First-principles data

- HgCd4STe4 [R3m]: GAM calculated energy gap 0.00 eV
- Ta6NiPt3 [Amm2], +1.5% biaxial strain in the (100) plane: HSE12s electronic density of states near the Fermi level (within about 0.2 eV) 0.633 states/eV per atom, strain energy per atom 9.241 meV per atom, mean in-plane stress σ$_∥$ (positive = tensile) 5.708 GPa
- NbOsP [F$\bar{4}$3m]: mTASK electron band mass 0.28 mₑ
- ordered Ge$_{0.5}$Si$_{0.5}$O$_2$ [Cmmm], cell parameters taken from SnSiO$_4$: r2SCAN+rVV10 calculated energy gap 1.91 eV